{"formula": "MnTe (manganese monotelluride)", "sg": "P6₃/mmc", "case": "(112̄0) in-plane biaxial strain of +1%", "xc": "MACE-MPA-0 (machine-learned potential)", "strain energy [meV per atom]": 0.739, "mean in-plane stress (negative in compression) [GPa]": 0.495}
{"formula": "Bi₂S₃ (bismuth sulphide)", "sg": "R3̄m", "case": "(0001) in-plane biaxial strain of -1.5%", "xc": "r2SCAN+D3(BJ)", "strain energy [meV per atom]": 4.131, "mean in-plane stress (negative in compression) [GPa]": -1.660}
{"formula": "elpasolite (dipotassium sodium aluminum hexafluoride)", "case": "(111) plane strained biaxially by +1.5%, remaining dimensions unchanged", "xc": "MACE-MPA-0+D3(BJ) (machine-learned potential)", "strain energy [meV per atom]": 1.955, "mean in-plane stress (negative in compression) [GPa]": 1.484}
{"formula": "Ruddlesden-Popper La₂CoO₄", "sg": "I4/mmm", "case": "-2% [100] uniaxial strain", "xc": "PET-OMat-S (machine-learned potential)", "strain energy [meV per atom]": 2.691, "σ_uniaxial (tensile > 0) [GPa]": -3.135}
{"formula": "FeTeSe", "sg": "Pmn2₁", "case": "(001) plane strained biaxially by +2%, remaining dimensions unchanged", "xc": "PBE", "remark": "doubtful", "strain energy [meV per atom]": 11.72}
{"formula": "CaMgCl₄", "sg": "C2/m", "case": "+1% [010] uniaxial strain", "xc": "r2SCAN0", "remark": "doubtful: it includes the strain energy of another functional's geometry", "strain energy [meV per atom]": 0.044}
{"formula": "HgZnSSe", "sg": "P3m1", "case": "(0001) plane strained biaxially by -4.5%, remaining dimensions unchanged", "xc": "Stillinger-Weber (force field)", "strain energy [meV per atom]": 46.98, "mean in-plane stress (negative in compression) [GPa]": -7.519}
{"formula": "KLiSnN₂", "sg": "P4̄m2", "case": "(100) in-plane biaxial strain of +1%", "xc": "PBEsol", "strain energy [meV per atom]": 1.095, "mean in-plane stress (negative in compression) [GPa]": 1.186}